| Compound | Space group | Theory | Result |
|---|---|---|---|
| La5Ag2Bi | I4/mcm | r2SCAN meta-GGA | magnetisation 0.020 T; spin polarisation at Fermi level 20 % |
| barium lutetium cobalt oxide BaLuCo4O7 | Pna21 | r2SCAN+U | magnetisation 0.067 T |